First-principles data

As measured, Al0.25Ga0.25In0.5P (alloy, F-43m) has a band gap of 2.25 eV (disordered alloy, at direct-indirect crossover composition). Within PBE0, In2GaAlP4 (indium gallium aluminum phosphide) in Pc is found to have a calculated widest gap near the Fermi level of 2.644 eV and a calculated gap between filled and empty levels of 2.644 eV.
A neutral P-on-Te antisite (PTe) in P1 Te1 U1 in I4/mmm (pure-element reservoirs, 30-atom supercell) was studied in r²SCAN (remark: doubtful: it includes the strain energy of another functional's geometry), where its formation energy equals 0.0 eV.
Within r2SCAN+rVV10, the (111) facet of Ni6Zn2C (nickel zinc carbide) in Fm-3m (4.2 Å thick film) is found to have a work function of 5.2 eV.
Within r2SCAN+SOC, a neutral Cu interstitial in CaCu8As4 in I4/m (26-atom cell) is found to have a density of states within about 0.4 eV of the Fermi level of 0.262 states/eV per atom.